Relaxed structures from a DFT study of these cases:
- an O vacancy with 2 N in place of 2 O beside it near the interface of amorphous HfO2 on amorphous In2O3
- an O vacancy near the interface of amorphous HfO2 on amorphous In2O3

They can include metastable forms and reference structures, such as a clean host or a free molecule. Learned potentials proposed many of the starting structures, and made any amorphous part.

A periodic cell (Hf40In52N2O155, charge +6), relaxed in HSE06:
249
Lattice="11 0 0 0 11 0 0 0 26.2338" pbc="T T T"
O 6.077 9.362 0.047
Hf 5.377 5.546 0.146
O 3.667 6.633 0.25
Hf 7.653 7.974 0.35
O 9.604 7.184 0.369
O 10.789 4.429 0.503
O 0.889 0.749 0.553
O 7.682 0.618 0.687
In 9.757 0.06 0.794
O 2.58 3.654 0.895
In 1.618 5.57 0.93
O 2.771 9.82 1.001
In 5.655 0.262 1.349
In 0.635 2.73 1.273
O 6.128 7.153 1.503
O 3.756 1.322 1.561
In 4.011 8.236 1.637
O 8.608 9.235 1.72
O 5.401 4.564 1.907
In 10.744 8.277 1.932
O 9.735 1.883 1.974
In 7.851 2.938 2.078
O 1.706 7.424 2.083
In 2.057 0.156 2.459
O 6.131 1.883 2.628
In 4.202 3.029 2.724
O 8.11 4.888 2.766
O 0.958 4.949 2.894
O 5.298 9.842 2.868
O 0.171 10.123 2.952
O 1.252 1.992 3.182
In 7.272 9.311 3.304
In 6.272 5.943 3.366
In 9.971 5.293 3.532
O 4.186 7.363 3.56
O 10.185 7.374 3.757
In 2.214 6.514 3.895
In 10.15 1.64 4.012
O 3.465 4.468 4.117
O 7.21 7.56 4.244
O 8.148 2.343 4.256
O 2.551 10.618 4.485
In 1.579 3.614 4.558
In 6.321 1.164 4.701
O 4.356 2.03 4.667
O 10.479 3.579 4.78
O 7.728 10.604 4.829
In 4.064 9.056 4.896
In 0.645 9.641 4.986
O 2.107 8.138 5.314
O 6.289 5.062 5.371
In 8.872 7.54 5.5
O 10.544 0.505 5.649
O 9.158 5.528 5.64
O 1.387 5.582 5.605
In 8.102 3.747 5.807
In 4.668 3.775 5.856
In 3.126 0.894 6.143
O 4.962 10.661 6.08
O 1.718 2.522 6.327
O 6.567 2.472 6.408
O 10.188 8.943 6.371
In 8.836 10.567 6.628
O 4.494 7.946 6.685
In 10.794 4.932 6.821
In 2.591 6.788 7.01
O 7.511 7.875 7.048
O 4.091 5.248 7.245
In 5.918 6.386 7.172
In 0.242 1.636 7.518
O 4.074 2.371 7.483
O 9.643 3.241 7.516
O 1.773 10.96 7.63
In 5.563 9.431 7.865
O 7.28 10.815 8.043
In 5.882 1.473 8.072
O 1.444 5.036 8.158
O 9.993 0.168 8.342
O 9.765 6.042 8.431
O 1.444 7.748 8.42
In 0.349 9.471 8.536
In 2.886 3.677 8.586
O 7.143 5.143 8.57
In 8.152 7.322 8.992
O 4.594 10.977 9.036
O 5.946 7.761 9.059
O 1.417 2.212 9.353
In 8.961 4.092 9.385
In 2.606 0.429 9.637
In 0.537 6.236 9.564
O 9.569 8.858 9.591
O 6.376 2.313 9.859
In 8.547 10.901 9.963
O 3.994 4.338 10.131
In 6.012 4.4 10.195
O 1.333 9.996 10.415
O 10.623 4.603 10.526
O 9.344 1.907 10.618
O 6.609 10.057 10.864
In 5.446 0.812 11.053
In 0.33 2.763 11.141
O 7.924 7.362 11.11
In 5.665 8.016 11.124
O 3.58 7.433 11.2
O 7.874 4.311 11.271
O 3.474 1.17 11.427
O 0.565 7.1 11.428
O 5.75 5.914 11.685
In 9.735 8.261 11.686
In 2.022 8.609 11.788
In 3.674 5.444 11.93
O 1.891 4.272 12.024
O 9.02 10.257 11.967
In 8.254 2.59 12.383
O 6.737 1.163 12.609
In 7.663 5.937 12.66
O 0.9 1.52 12.805
In 0.189 5.419 12.799
In 2.921 2.474 13.032
O 10.218 3.601 13.007
O 4.535 3.724 13.084
In 10.425 0.005 13.245
O 5.817 8.666 13.177
O 0.154 9.061 13.218
In 7.207 10.213 13.157
O 9.521 6.799 13.307
O 3.106 9.087 13.491
O 9.157 1.49 14.017
O 3.924 6.127 14.147
O 7.209 3.531 14.181
O 6.699 6.101 14.499
Hf 0.052 2.606 14.642
O 1.546 3.833 14.598
O 0.777 6.441 14.624
In 2.218 10.52 14.629
O 3.519 1.173 14.681
Hf 5.411 4.391 14.723
Hf 4.521 8.114 14.654
O 8.665 9.258 14.688
Hf 10.438 8.009 14.961
O 0.414 0.507 15.129
O 6.758 0.298 15.232
Hf 2.385 5.567 15.511
Hf 7.848 2.171 15.557
O 1.123 8.954 15.644
O 9.633 3.535 15.709
O 3.656 3.989 15.932
O 6.162 8.448 15.886
O 3.778 9.805 15.982
Hf 4.861 0.634 16.177
O 5.837 2.591 16.253
O 9.22 6.492 16.262
O 3.302 7.215 16.323
Hf 7.152 6.823 16.363
Hf 7.94 10.03 16.456
O 8.989 0.788 16.608
O 5.747 5.385 16.642
O 0.877 2.232 16.86
O 9.999 9.428 16.893
Hf 10.929 0.477 17.197
Hf 2.314 8.665 17.228
Hf 9.313 4.671 17.261
Hf 2.606 3.106 17.428
O 7.979 3.175 17.471
O 1.722 5.074 17.496
O 6.057 10.654 17.624
O 3.63 1.161 17.744
Hf 6.198 3.967 17.915
O 7.795 8.299 17.86
O 0.668 7.675 18.146
O 1.504 10.502 18.082
O 7.595 5.578 18.257
O 4.347 3.568 18.518
Hf 9.817 8.602 18.735
O 10.553 4.309 18.754
O 3.498 8.984 18.845
O 8.462 10.369 18.773
O 10.517 1.289 19.129
N 4.1 6.141 19.15
Hf 6.596 9.541 19.145
Hf 0.677 6.01 19.24
Hf 3.137 10.827 19.318
N 3.05 6.212 19.422
O 2.156 2.978 19.52
O 9.621 6.75 19.648
O 6.053 7.73 19.834
Hf 0.242 2.91 20.129
O 6.229 4.237 20.095
Hf 7.206 6.09 20.246
Hf 9.105 0.432 20.409
O 10.366 9.656 20.356
Hf 4.185 3.224 20.455
O 5.006 10.098 20.479
O 7.287 1.593 20.668
O 3.905 1.299 20.777
O 0.74 7.335 20.871
O 7.383 10.088 21.034
O 0.411 4.824 21.067
O 2.073 10.467 21.087
O 8.598 4.946 21.248
O 9.685 2.335 21.363
Hf 4.822 8.147 21.515
Hf 5.825 0.564 21.723
Hf 7.616 3.296 21.839
O 3.275 4.281 21.828
O 5.556 6.269 21.8
Hf 9.983 6.442 21.864
O 8.021 7.392 21.858
Hf 0.973 8.968 21.963
O 1.24 2.379 22.069
O 5.489 2.729 22.201
O 3.048 7.912 22.33
O 9.367 0.019 22.389
Hf 2.494 0.837 22.58
O 10.11 8.416 22.802
Hf 8.228 9.411 22.773
Hf 1.336 4.451 22.922
O 4.32 10.982 22.973
O 5.994 8.657 23.079
O 6.821 4.676 23.247
Hf 10.315 1.6 23.329
Hf 4.744 4.628 23.292
O 0.506 6.227 23.255
O 0.824 0.015 23.351
O 6.921 0.053 23.524
O 8.349 2.526 23.518
Hf 7.03 6.641 23.624
O 9.145 6.076 23.903
O 10.898 3.492 24.003
O 1.293 8.675 24.036
O 2.812 5.139 24.091
O 5.008 6.422 24.309
Hf 2.833 7.227 24.453
O 8.147 8.448 24.602
Hf 5.283 10.062 24.573
O 2.623 1.094 24.655
Hf 10.546 7.648 24.815
O 3.542 9.149 24.933
O 9.489 0.919 25.06
Hf 7.517 1.559 25.152
O 4.92 3.852 25.194
In 9.364 4.47 25.266
O 5.438 0.961 25.514
Hf 1.724 10.288 25.473
O 7.166 6.17 25.642
O 1.21 6.85 25.63
In 3.691 2.311 25.907
O 10.896 9.417 26.09
O 7.874 3.296 26.155

A periodic cell (Hf40In52N2O155, charge +5, net moment 1 μB), relaxed in HSE06:
249
Lattice="11 0 0 0 11 0 0 0 26.2338" pbc="T T T"
O 5.989 9.422 0.066
Hf 5.349 5.616 0.158
O 3.569 6.61 0.211
Hf 7.601 8.02 0.343
O 9.562 7.227 0.365
O 0.863 0.765 0.525
O 10.705 4.461 0.554
In 9.731 0.08 0.738
O 7.665 0.631 0.667
O 2.509 3.668 0.84
In 1.553 5.577 0.911
O 2.746 9.888 0.969
In 0.597 2.736 1.233
In 5.644 0.274 1.347
O 6.077 7.203 1.492
O 3.732 1.346 1.578
In 3.753 8.198 1.556
O 8.594 9.265 1.71
O 9.728 1.874 1.948
O 5.338 4.64 1.926
In 10.697 8.321 1.914
In 7.859 2.939 2.04
O 1.661 7.452 2.062
In 2.03 0.189 2.445
O 6.103 1.974 2.561
In 4.2 3.062 2.723
O 8.107 4.892 2.743
O 0.966 4.998 2.902
O 0.165 10.139 2.975
O 1.229 2.021 3.161
O 5.48 10.204 3.174
In 6.303 5.961 3.335
In 7.347 9.346 3.348
In 9.967 5.302 3.509
O 4.134 7.502 3.486
O 10.166 7.386 3.738
In 2.199 6.549 3.898
In 10.141 1.616 3.992
O 3.452 4.502 4.124
O 8.138 2.311 4.195
O 7.212 7.572 4.242
In 1.567 3.631 4.548
O 2.557 10.646 4.476
In 6.278 1.087 4.603
O 4.338 2.043 4.648
O 10.459 3.573 4.746
In 4.095 9.119 4.883
O 7.815 10.625 4.875
In 0.666 9.666 5.002
O 6.299 5.069 5.344
O 2.124 8.159 5.322
In 8.891 7.54 5.503
O 9.154 5.52 5.625
O 1.367 5.604 5.602
O 10.581 0.524 5.657
In 8.107 3.717 5.741
In 4.689 3.773 5.837
In 3.127 0.92 6.139
O 4.964 10.697 6.13
O 6.567 2.445 6.337
O 1.723 2.55 6.325
O 10.217 8.94 6.382
O 4.526 7.956 6.653
In 8.873 10.576 6.654
In 10.789 4.933 6.82
In 2.607 6.795 7.001
O 7.536 7.863 7.049
O 4.109 5.256 7.229
In 5.94 6.385 7.156
In 0.259 1.644 7.523
O 4.091 2.382 7.474
O 9.655 3.231 7.505
O 1.79 10.967 7.626
In 5.579 9.429 7.87
In 5.903 1.459 8.019
O 1.459 5.035 8.146
O 7.304 10.805 8.059
O 10.023 0.168 8.36
O 9.788 6.038 8.427
O 1.474 7.743 8.431
In 0.372 9.464 8.539
In 2.904 3.682 8.578
O 7.167 5.145 8.571
In 8.173 7.31 8.994
O 4.615 10.978 9.038
O 5.962 7.752 9.051
O 1.44 2.213 9.354
In 8.976 4.065 9.383
In 2.628 0.431 9.634
In 0.559 6.221 9.566
O 9.597 8.845 9.596
O 6.402 2.307 9.81
In 8.567 10.889 9.975
O 4.015 4.333 10.125
In 6.035 4.384 10.185
O 1.361 9.992 10.41
O 10.643 4.583 10.51
O 9.369 1.899 10.623
O 6.639 10.041 10.851
In 5.484 0.805 11.019
O 7.956 7.351 11.11
In 5.689 8.008 11.117
In 0.355 2.758 11.152
O 3.604 7.418 11.193
O 7.892 4.289 11.275
O 3.512 1.172 11.412
O 0.594 7.08 11.433
O 5.78 5.906 11.668
In 9.765 8.248 11.699
In 2.046 8.597 11.777
In 3.709 5.431 11.933
O 1.92 4.266 12.029
O 9.048 10.244 11.975
In 8.289 2.575 12.4
O 6.772 1.147 12.579
In 7.693 5.926 12.652
O 0.933 1.506 12.809
In 0.233 5.413 12.835
In 2.963 2.457 13.026
O 10.254 3.594 13.012
O 4.582 3.708 13.075
O 5.845 8.653 13.159
O 0.189 9.042 13.225
In 7.232 10.203 13.165
O 9.558 6.779 13.312
In 10.453 10.982 13.265
O 3.131 9.083 13.467
O 9.201 1.477 14.03
O 3.957 6.101 14.138
O 7.251 3.47 14.194
O 6.736 6.037 14.492
O 1.577 3.829 14.6
Hf 4.536 8.107 14.642
In 2.256 10.506 14.628
O 3.571 1.149 14.653
Hf 0.09 2.593 14.65
Hf 5.465 4.333 14.732
O 0.821 6.419 14.674
O 8.716 9.244 14.68
Hf 10.47 7.996 14.993
O 0.455 0.499 15.137
O 6.805 0.266 15.219
Hf 2.467 5.532 15.509
Hf 7.905 2.144 15.596
O 9.681 3.523 15.725
O 1.16 8.958 15.654
O 6.185 8.416 15.831
O 3.706 3.917 15.908
O 3.822 9.782 15.947
Hf 4.91 0.587 16.155
O 9.24 6.479 16.232
O 5.899 2.549 16.274
O 3.34 7.212 16.296
Hf 7.165 6.793 16.357
Hf 7.98 9.977 16.467
O 9.027 0.739 16.618
O 5.768 5.344 16.654
O 0.917 2.222 16.873
O 10.024 9.355 16.911
Hf 10.967 0.451 17.201
Hf 2.327 8.614 17.246
Hf 9.373 4.7 17.262
Hf 2.686 3.038 17.441
O 8.049 3.165 17.495
O 1.952 5.065 17.544
O 6.092 10.629 17.621
O 3.631 1.117 17.685
O 7.763 8.275 17.8
Hf 6.251 3.934 17.938
O 1.498 10.448 18.108
O 7.657 5.555 18.224
O 0.719 7.546 18.161
O 4.408 3.461 18.548
O 10.66 4.485 18.75
Hf 9.911 8.576 18.815
O 3.588 9.031 18.751
O 8.483 10.287 18.772
O 10.471 1.314 19.075
Hf 6.587 9.466 19.123
Hf 1.116 5.901 19.27
Hf 3.167 10.838 19.308
O 2.127 2.911 19.527
O 9.204 6.997 19.819
O 5.986 7.644 19.776
Hf 0.194 2.918 20.091
O 6.277 4.26 20.073
N 3.309 6.567 20.101
N 3.215 5.415 20.155
Hf 7.281 6.147 20.209
O 10.451 9.754 20.344
Hf 9.058 0.445 20.364
Hf 4.22 3.278 20.508
O 4.986 10.028 20.499
O 4.043 1.317 20.635
O 7.242 1.575 20.604
O 0.615 7.399 20.787
O 7.37 10.069 20.997
O 0.497 4.825 21.056
O 2.103 10.592 21.083
O 9.554 2.38 21.263
O 8.615 4.974 21.287
Hf 4.713 8.043 21.426
Hf 5.815 0.535 21.664
Hf 7.604 3.31 21.787
Hf 9.946 6.508 21.838
O 5.465 6.204 21.87
O 7.917 7.414 21.947
Hf 0.949 9.077 21.927
O 0.933 2.326 22.006
O 5.563 2.774 22.156
O 9.337 0.026 22.339
O 3.157 3.414 22.314
O 2.932 8.037 22.312
Hf 2.519 1.058 22.543
O 10.062 8.459 22.778
Hf 8.165 9.413 22.768
Hf 1.25 4.389 22.927
O 4.306 0.153 22.99
O 5.864 8.672 23.041
O 0.456 6.223 23.22
O 0.866 0.054 23.326
Hf 10.245 1.617 23.257
O 6.82 4.661 23.303
Hf 4.74 4.531 23.365
O 6.897 0.043 23.506
O 8.312 2.501 23.474
Hf 6.953 6.634 23.633
O 2.825 5.301 23.817
O 9.111 6.135 23.929
O 1.205 8.699 24.018
O 10.839 3.498 24.052
O 4.991 6.415 24.377
Hf 2.756 7.275 24.381
Hf 5.231 10.075 24.524
O 2.547 1.202 24.627
O 8.054 8.496 24.611
Hf 10.495 7.655 24.788
O 3.464 9.21 24.891
O 9.459 0.899 25.014
Hf 7.491 1.553 25.117
O 4.864 3.879 25.252
In 9.3 4.53 25.28
Hf 1.658 10.356 25.363
O 5.412 0.99 25.502
O 1.159 6.831 25.584
O 7.164 6.185 25.678
In 3.664 2.296 25.923
O 7.852 3.293 26.124
O 10.872 9.441 26.077

A periodic cell (Hf40In52O158), relaxed in r2SCAN:
250
Lattice="11 0 0 0 11 0 0 0 26.2338" pbc="T T T"
O 10.864 9.464 0.006
Hf 7.698 8.113 0.207
Hf 5.556 5.46 0.321
O 9.507 7.123 0.259
O 5.82 9.443 0.252
O 10.971 4.549 0.403
O 3.869 6.43 0.521
In 9.82 0.208 0.626
O 1.047 0.808 0.564
In 1.787 5.673 0.568
O 7.715 0.844 0.74
O 2.701 3.656 0.988
O 2.773 9.65 1.109
In 5.711 0.319 1.386
In 0.744 2.887 1.412
In 4.3 8.268 1.414
O 3.762 1.248 1.589
O 6.48 7.161 1.637
O 8.646 9.31 1.663
O 9.885 1.961 1.886
In 10.701 8.296 1.892
In 7.909 2.84 2.038
O 5.557 4.582 2.099
O 1.49 7.22 2.075
In 2.103 0.123 2.446
O 6.08 1.992 2.635
In 4.168 3.043 2.695
O 0.993 4.725 2.892
O 8.234 4.697 3.023
O 0.178 10.157 3.059
O 5.603 10.136 3.218
O 1.351 1.925 3.285
In 7.466 9.147 3.329
In 6.476 5.908 3.448
O 4.234 7.47 3.391
In 10.132 5.307 3.612
O 10.01 7.429 3.739
In 2.339 6.408 3.783
In 10.266 1.395 3.91
O 8.226 1.963 4.085
O 3.479 4.48 4.172
O 7.138 7.544 4.499
O 2.656 10.525 4.494
In 6.316 0.915 4.564
O 4.324 1.964 4.644
In 1.551 3.575 4.66
O 10.406 3.387 4.756
In 4.211 9.012 4.849
O 7.874 10.398 4.934
In 0.768 9.552 5.029
O 2.217 8.011 5.276
O 6.393 4.97 5.408
In 8.274 3.546 5.506
O 1.247 5.556 5.56
In 8.934 7.487 5.649
O 10.691 0.434 5.687
O 9.207 5.457 5.667
In 4.776 3.676 5.813
In 3.178 0.832 6.13
O 6.668 2.347 6.219
O 5.072 10.646 6.159
O 1.81 2.518 6.434
O 10.345 8.858 6.466
O 4.595 7.872 6.635
In 8.969 10.515 6.66
In 10.734 4.906 7.013
In 2.6 6.693 6.987
In 5.998 6.296 7.144
O 4.155 5.156 7.231
O 7.559 7.851 7.185
O 9.61 3.067 7.416
In 0.304 1.551 7.526
O 4.188 2.295 7.463
O 1.859 10.854 7.601
In 5.98 1.324 7.878
In 5.701 9.286 7.876
O 1.547 4.985 8.128
O 7.38 10.722 8.073
O 10.063 6.432 8.296
O 10.099 0.068 8.392
In 2.945 3.571 8.538
O 7.261 5.104 8.585
O 1.677 7.662 8.571
In 0.354 9.238 8.573
O 4.683 10.906 9.009
In 8.249 7.127 9.083
O 5.919 7.597 9.108
In 8.674 3.45 9.33
O 1.483 2.124 9.355
In 2.639 0.304 9.596
O 6.603 2.336 9.606
In 0.683 6.031 9.707
O 9.543 8.822 9.687
O 10.429 4.323 9.964
In 8.6 10.764 9.991
O 4.021 4.15 10.179
In 6.012 4.442 10.171
O 1.325 9.943 10.436
O 9.307 1.766 10.623
O 6.657 9.96 10.84
In 5.558 0.767 10.868
In 0.332 2.848 11.08
O 7.901 7.263 11.178
O 3.549 7.395 11.25
In 5.659 7.961 11.164
O 3.579 1.086 11.335
O 7.814 4.225 11.287
O 0.441 7.119 11.442
O 1.646 4.697 11.523
O 5.714 5.855 11.729
In 9.669 8.234 11.806
In 1.976 8.569 11.861
In 3.632 5.382 11.955
O 9.017 10.253 12.055
In 8.26 2.551 12.419
O 6.71 1.154 12.503
O 0.943 1.565 12.734
In 7.652 5.819 12.738
O 10.209 3.65 12.861
In 0.206 5.478 12.943
In 3.023 2.203 13.028
O 4.428 3.672 13.113
O 5.813 8.638 13.187
In 7.178 10.219 13.219
O 0.19 9.019 13.285
In 10.473 10.966 13.322
O 9.482 6.759 13.4
O 3.103 9.052 13.548
O 9.252 1.543 14.009
O 7.188 3.477 14.155
O 1.573 3.921 14.223
O 3.961 6.063 14.158
O 3.634 0.993 14.598
Hf 0.105 2.636 14.6
O 6.697 6.007 14.573
O 0.766 6.424 14.733
Hf 4.507 8.073 14.714
O 8.725 9.274 14.67
Hf 5.377 4.307 14.796
In 2.229 10.412 14.824
O 6.878 0.337 15.14
O 0.486 0.528 15.13
Hf 10.427 8.011 15.121
Hf 2.412 5.492 15.518
Hf 7.918 2.195 15.601
O 9.667 3.627 15.639
O 1.184 8.813 15.718
O 6.156 8.411 15.842
O 3.574 3.844 15.926
O 3.847 9.738 16.077
Hf 4.91 0.606 16.188
O 5.883 2.593 16.244
O 9.22 6.523 16.262
O 3.325 7.168 16.33
Hf 7.135 6.822 16.438
Hf 8.066 10.06 16.475
O 9.119 0.822 16.582
O 0.874 2.431 16.6
O 5.683 5.346 16.701
O 10.036 9.37 16.892
Hf 9.383 4.727 17.28
Hf 0.07 0.744 17.392
O 1.718 5.045 17.366
Hf 2.258 8.507 17.383
O 8.023 3.221 17.46
O 6.235 10.705 17.473
O 3.648 1.157 17.621
Hf 2.554 3.11 17.641
O 7.827 8.356 17.753
O 1.511 10.403 17.866
Hf 6.225 3.974 17.993
O 0.644 7.474 18.13
O 7.636 5.602 18.238
O 4.384 3.429 18.549
O 10.591 4.434 18.785
Hf 9.898 8.601 18.797
O 8.467 10.363 18.812
O 1.483 1.656 18.949
O 10.067 1.535 19.034
Hf 6.558 9.654 19.114
O 3.156 9.024 19.198
Hf 2.91 0.136 19.364
Hf 1.192 5.809 19.365
O 5.825 7.815 19.365
O 2.115 3.876 19.631
O 3.133 6.252 19.567
O 9.053 7.163 19.893
O 4.951 10.699 19.903
Hf 0.225 2.906 20.127
O 6.125 4.441 20.077
Hf 7.136 6.375 20.205
O 10.49 9.868 20.238
Hf 8.93 0.57 20.423
Hf 4.079 3.644 20.519
Hf 4.017 7.649 20.506
O 7.194 1.767 20.588
O 0.506 7.386 20.655
O 3.656 1.679 20.777
O 7.173 10.208 21.052
O 0.273 4.882 21.183
O 1.918 10.724 21.204
O 9.57 2.457 21.338
O 8.418 5.104 21.285
Hf 5.612 0.746 21.528
O 5.472 6.623 21.503
Hf 0.839 9.069 21.723
Hf 7.439 3.457 21.824
Hf 9.892 6.5 21.831
O 1.078 2.438 21.988
O 3.184 4.692 21.979
O 7.792 7.564 21.984
O 2.78 8.034 22.045
O 5.362 2.822 22.143
O 9.318 0.087 22.368
O 10.004 8.492 22.633
O 4.248 10.895 22.725
Hf 2.461 1.032 22.815
Hf 8.036 9.525 22.875
Hf 1.307 4.414 23.018
O 6.453 4.748 23.196
O 0.634 6.424 23.213
Hf 10.222 1.752 23.28
Hf 6.485 6.768 23.372
O 6.776 0.286 23.512
O 8.199 2.737 23.506
Hf 4.432 4.366 23.611
O 6.151 8.798 23.633
O 0.804 0.563 23.819
O 2.985 2.789 23.81
O 1.148 9.004 23.814
O 9.192 6.249 23.888
O 10.742 3.621 24.002
O 4.558 6.402 23.968
Hf 2.619 7.278 24.005
O 2.49 5.196 24.504
Hf 5.021 10.272 24.53
Hf 10.463 7.838 24.678
O 8.571 8.981 24.793
O 3.13 0.397 24.863
O 3.517 8.881 24.91
O 9.352 1.085 25.016
Hf 7.425 1.734 25.097
In 9.386 4.718 25.321
O 6.882 6.523 25.416
O 4.968 3.853 25.507
O 5.476 1.098 25.578
O 1.269 7.344 25.604
Hf 1.772 10.057 25.552
In 3.53 2.213 25.872
O 7.827 3.563 26.179
